Computed values

## Bi3Sm8O9 [I-4m2, tetragonal]
r2SCAN results
smallest principal plasma frequency ħω_p: 0.01 eV
ratio of the second-largest to the largest principal plasma energy: 1
solar absorptivity of a planar surface: 53 %
visible light transmittance of a film 10 nm thick: 94 %
plasmonic figure of merit −ε′/ε″ at 633 nm: 0.00
power reflection coefficient at 633 nm: 49 %

## GeAs2Se3 [P41212, tetragonal]
HSE06 results
calculated band-gap energy: 1.66 eV

## AlTaMg2B8 [P6/mmm, hexagonal], spin-orbit: if heavy
the Boltzmann equation for a metal (r²SCAN, scaled by Ziman's formula, with PBEsol's spin-orbit correction) results
phonon contribution to the resistivity at 77 K from Ziman's formula with the r2SCAN functional and any spin-orbit coupling (SOC) correction: 0.74 uOhm cm

## Mo4Na3O12 [Im-3, cubic]
r2SCAN results
B_0: 150 GPa